At the r2SCAN+rVV10 level, Cs4La3ErS8 (space group R-3m) shows a hole effective mass m$_{h}$* in the (001) plane of 1.2 m0 and a hole effective mass along the c axis of 2.9 m0.

According to r2SCAN+rVV10, Sr2PbSnSe4 (space group P2/m) has a hole mass 3° off the ab-plane normal of 0.36 m0, a hole effective mass at 3° from the a axis of 0.47 m0 and a hole eff. mass (b direction) of 0.49 m0.